DFT results

Sc2RhZn (P4/mmm); DFT (LDA) (remark: doubtful); Fermi velocity averaged over the Fermi surface: 3.638 10⁵ m/s
La2PtSe (R-3m); SOGGA (remark: doubtful); Fermi velocity averaged over the Fermi surface: 2.949 10⁵ m/s
PtRhIn2 (P4/mmm); DFT-HSE06 (remark: doubtful); Fermi velocity averaged over the Fermi surface: 8.954 10⁵ m/s
OsSi2 (osmium disilicide) (P4/mmm); MS2 (remark: doubtful); Fermi velocity averaged over the Fermi surface: 4.388 10⁵ m/s
Lu2PdAg (P4/mmm); DFT-PBEsol (remark: doubtful); Fermi velocity averaged over the Fermi surface: 5.591 10⁵ m/s
Pd3Zn (Pmmm); r2SCAN+SOC; Fermi velocity averaged over the Fermi surface: 3.209 10⁵ m/s
Hf2TiRh (P4/mmm), fixed Hf2ZrRh cell; DFT-r2SCAN (remark: doubtful); Fermi velocity averaged over the Fermi surface: 2.589 10⁵ m/s
TiZnIn2 (P4/mmm), fixed ScZnIn2 cell; DFT-PBEsol (remark: doubtful); Fermi velocity averaged over the Fermi surface: 5.188 10⁵ m/s